Compound	Space group	Case	Method	Remark	Lowest principal value of the elastic dipole (positive if it expands the crystal) (charge -1, Fermi level at the valence band top) [eV]	Middle principal value of the elastic dipole (positive if it expands the crystal) (charge -1, Fermi level at the valence band top) [eV]	Highest principal value of the elastic dipole (positive if it expands the crystal) (charge -1, Fermi level at the valence band top) [eV]
zincblende SiGe	F$\bar{4}$3m	manganese substitutional on silicon (Mn$_\text{Si}$), chemically ordered alloy, most stable configuration at every charge state	DFT (r2SCAN)	not checked against measurements	-1.8	4.8	4.8